| Compound | System | Functional | Remark | Result |
|---|---|---|---|---|
| aminated monoclinic HfO2(001), with 3.8 bridging NH2 and 3.8 bridging OH per nm², then modified (added HCl: 5.7 per nm²) | recoil ejection of Cl from the surface, kick along the outward normal to the Cl atom, which has no covalent bonds to the surface and lies 0.08 Å below the highest atom, 1.06 nm² cell at 0 K, one trajectory after a recoil of 1.248 eV, the departing fragment being the kicked atoms with any ligands that hung on them, less any that have broken away | r²SCAN molecular dynamics | may be off, as the trajectory didn't conserve energy well | retarding force on the leaving fragment at 221.8 fs 0.81 eV/Å |
| W(110), with half a layer of O in threefold hollows (2×1) | recoil ejection of WO from the surface, kick along the outward normal to the group WO as a whole with ligands that it shared with its neighbours, which has 10 W-W and 2 O-W bonds to the surface and whose W lies 1.20 Å below the highest atom, 1.13 nm² cell at 0 K, one trajectory after a recoil of 10.74 eV, the departing fragment being the kicked atoms with any ligands that hung on them, less any that have broken away | r²SCAN molecular dynamics | - | retarding force on the leaving fragment at 16.56 fs 4.87 eV/Å; retarding force on the leaving fragment at 34.41 fs 4.28 eV/Å; retarding force on the leaving fragment at 58.41 fs 4.57 eV/Å; retarding force on the leaving fragment at 82.41 fs 0.22 eV/Å; retarding force on the leaving fragment at 112.41 fs 3.08 eV/Å; retarding force on the leaving fragment at 151.41 fs 0.27 eV/Å |
| 1L MoS2 with 2.9 Cl_S substitutions per nm² | recoil ejection of MoCl from the surface, kick along the outward normal to the group MoCl as a whole with ligands that it shared with its neighbours, which has 4 Mo-S, 1 Mo-Cl and 2 Cl-Mo bonds to the surface and whose Mo lies 1.90 Å below the highest atom, 1.40 nm² cell at 0 K, one trajectory after a recoil of 14.76 eV, the departing fragment being the kicked atoms with any ligands that hung on them, less any that have broken away | r²SCAN molecular dynamics | - | retarding force on the leaving fragment at 125.67 fs 1.51 eV/Å; retarding force on the leaving fragment at 151.87 fs 1.34 eV/Å; retarding force on the leaving fragment at 183.35 fs 1.48 eV/Å; retarding force on the leaving fragment at 230.36 fs 1.48 eV/Å; retarding force on the leaving fragment at 287.92 fs 1.52 eV/Å; retarding force on the leaving fragment at 351.61 fs 1.23 eV/Å |
| (2×1)-reconstructed Si0.5Ge0.5(100) surface with one H bonded to each dimer atom and 4.9 HF per nm² added afterward | recoil ejection of SiF3 from the surface, kick along the outward normal to the group SiF3 as a whole, which has 1 Si-Ge bond to the surface and whose Si lies 1.44 Å below the highest atom, 1.22 nm² cell at 0 K, one trajectory after a recoil of 4.797 eV, the departing fragment being the kicked atoms with any ligands that hung on them, less any that have broken away | r²SCAN molecular dynamics | may be off, as the trajectory didn't conserve energy well | retarding force on the leaving fragment at 170.8 fs -0.04 eV/Å; retarding force on the leaving fragment at 227.8 fs 1.37 eV/Å |